Calculated properties

two-step (AB) thermal ALD of Ir on single-crystal Ir(111), A = Ir(CH2CHCH2)(CO)3, B = N2O, doses: 10 Pa for 2 s then 100 Pa for 10 s, with 5 s purges | a mean-field microkinetic model on optB88-vdW//rev-vdW-DF2 (worse than guessing on published processes) (remark: this model missed its lab check; the model has no sink for the precursor's carbon, so any that stays limits growth; self-limited growth, with solid C favoured; growth that counts as self-limited may still rise with the dose) | net areal density of Ir atoms added per cycle at 200 °C: 11 atoms/nm²